We ran RPA@r²SCAN on SrZrO2S (P4mm) and found that its formation energy per atom is -3.12 eV/atom.